We ran r²SCAN on RhSc2AlS6 (space group R-3) and found that its CBM effective mass is 1.14 m₀. When Pt3Ni2 intermetallic (space group C2/m, no. 12) (using the Rh3Ni2 cell parameters) is calculated with HISS, the calculated band gap E_g is 0.0 eV. When BaFeSO6 (space group P312, no. 149) is calculated with r2SCAN+rVV10 (remark: doubtful), the hole effective mass m_h* harmonically averaged over directions is 3.013 m₀. We ran optB86b-vdW on HfPtGa intermetallic (space group P6_3/mmc, no. 194) and found that its N(E) within ~0.2 eV of E_F is 0.511 states/eV per atom. When the tin molybdenum sulfide SnMoS4 (space group Cm, no. 8) is calculated with HSE06, the calculated band gap E_g is 0.0 eV. When the scandium gallium aluminum nitride Sc3GaAlN5 (space group R3m, no. 160) is calculated with PBEsol, the calculated band gap E_g is 2.4 eV. We ran r²SCAN on In3AlSb3As (space group Cm, no. 8) (-1.5% [100] uniaxial strain, lateral dimensions fixed) and found that its lowest zone-center optical phonon frequency (negative if imaginary) is 47.01 cm⁻¹. When Mo2SiGe3 (space group C2) is calculated with MACE-MPA-0 (machine-learned potential), the lowest zone-center optical phonon frequency (negative if imaginary) is 83.06 cm⁻¹. When InAs (space group I4/m) is calculated with r²SCAN (remark: doubtful), the N(E) within ~0.2 eV of E_F is 0.429 states/eV per atom. When ordered InAs0.4Sb0.6 (space group R-3m, no. 166) is calculated with PBEsol, the elastic constant C33 is 79.99 GPa, the elastic constant C44 is 35.11 GPa, the Poisson's ratio from the Hill-averaged bulk and shear moduli is 0.334, the v_L (polycrystal) is 3.598 km/s, the polycrystalline shear wave velocity is 1.796 km/s and the θ_D from elastic constants is 203.9 K. When ScZrPSe (space group R3m, no. 160) is calculated with PBEsol, the V/N is 19 Å^3/atom. When Ti3In intermetallic (space group I4/mmm, no. 139) (uniaxially strained by +1% along [001]) is calculated with PBEsol (remark: without LO-TO splitting), the highest Γ-point phonon frequency is 266 cm⁻¹.